At the RPBE//rev-vdW-DF2 level, loss of a C atom from CCCC* to the Si-terminated NbSi2(10-12) surface, leaving CCC* + C* (remark: the surface itself rearranges) shows a forward activation barrier from the adsorbed reactant of 1.55 eV.

At the r2SCAN+rVV10//rev-vdW-DF2 level, the reaction SiH3OC(CH3)(CHC(CH3)(O))* → acac* + SiH3* on Mo(110) (acac: acetylacetonate) (remark: the same calculation in rev-vdW-DF2 missed its lab check; a lower, chelated state may have been missed; it probably has a faster way to split) shows a forward activation barrier from the adsorbed reactant of 0.22 eV.

At the optB88-vdW//rev-vdW-DF2 level, the dissociation of SiCl3I* into SiCl2I* and Cl* on Si-terminated hexagonal MoSi2(10-11) (remark: the same calculation in rev-vdW-DF2 missed its lab check; the surface itself rearranges) shows a forward activation barrier from the adsorbed reactant of 0.84 eV and a transition-state energy referenced to the vapor-phase reactant of 0.18 eV.

At the optB88-vdW//rev-vdW-DF2 level, the surface reaction CHOH_ads → COH_ads + H_ads on single-crystal Rh(111) (remark: the same calculation in rev-vdW-DF2 missed its lab check) shows a forward activation barrier from the adsorbed reactant of 0.11 eV.

At the RPBE//rev-vdW-DF2 level, *AlClF → *AlCl + *F on the Al/Ir-terminated IrAl(110) facet shows a forward activation barrier from the adsorbed reactant of 1.06 eV.

According to rev-vdW-DF2, the reaction C2H6* → C2H5* + H* on Ni-terminated δ-Ni2Si(100) (axes b < a < c) (remark: this method missed its lab check) has a forward activation barrier from the adsorbed reactant of 0.79 eV and a transition-state energy referenced to the vapor-phase reactant of 0.41 eV.

At the rev-vdW-DF2 level, dissociation of adsorbed CH2C(CH2)NH2 into CH2C(CH2)NH* and H* on Si-terminated CoSi2(111) (remark: this method missed its lab check) shows a forward activation barrier from the adsorbed reactant of 0.92 eV.

According to optB88-vdW//rev-vdW-DF2, CuO(hfac)(a) → CuO(a) + hfac(a) on the copper (111) surface (hfac: hexafluoroacetylacetonate) (remark: the same calculation in rev-vdW-DF2 missed its lab check) has a forward activation barrier from the adsorbed reactant of 0.93 eV.

According to optB88-vdW//rev-vdW-DF2, the reaction Mo(CH3C(CH2)(CH3)N)* → Mo* + CH3C(CH2)(CH3)N* on Mo/N-terminated β-Mo2N(001) (remark: the same calculation in rev-vdW-DF2 missed its lab check; the barrier may be too low, as DFT didn't follow the whole path) has a forward activation barrier from the adsorbed reactant of 0.96 eV.

At the r2SCAN+rVV10//rev-vdW-DF2 level, the surface reaction RuH2_ads → RuH_ads + H_ads on single-crystal Ru(0001) (remark: the same calculation in rev-vdW-DF2 missed its lab check) shows a forward activation barrier from the adsorbed reactant of 0.12 eV.

According to rev-vdW-DF2, the reaction Al(CH3CH(CH2)CH3)2* → Al(CH3CH(CH2)CH3)* + CH3CH(CH2)CH3* on Al-terminated Al3Ta(110) (remark: this method missed its lab check; only an estimate, as no saddle converged) has a forward activation barrier from the adsorbed reactant of 0.22 eV.

According to optB88-vdW//rev-vdW-DF2, the reaction Si2* → 2 Si* on Ni/Si-terminated NiSi(111) (remark: the same calculation in rev-vdW-DF2 missed its lab check; an adsorbate's atoms are at most weakly bonded to each other; the barrier may be far too high, as the path may not begin at the reactant's lowest pose) has a forward activation barrier from the adsorbed reactant of 0.66 eV.